Simulation summary

crystal & symmetry & functional & result \\
\hline
NaSr2LaSe4 & P2/m & r2SCAN+rVV10 & V/N 29 Å^3/atom \\
FeIn2Cl8 & C2/m, #12 & r2SCAN+U+rVV10 shifted to the HSE06 gap & photon energy at which the direct absorption coefficient reaches 1 μm⁻¹ 4.13 eV; calculated offset of the absorption onset above the band gap 0.72 eV; photon energy at which the direct absorption coefficient reaches 10 μm⁻¹ 4.35 eV; linear absorption coefficient (direct transitions, 589 nm) 0.00 per μm; ideal PCE at 0.5 μm absorber thickness (direct transitions only) 0.1 % \\
NaNpW2O8 & I-4, #82 & r2SCAN shifted to the HSE06 gap & real part of the refractive index at 589 nm with the electric field perpendicular to c 2.29; refractive index n in the crystallographic c direction at λ = 589 nm 2.19 \\
La3Pt4Ge2Si2 & Immm & r²SCAN & shear modulus 39.1 GPa; elastic modulus 106 GPa; Poisson's ratio 0.35; density 10.1 g/cc; bulk modulus 117 GPa; universal anisotropy index A^U 0.29 \\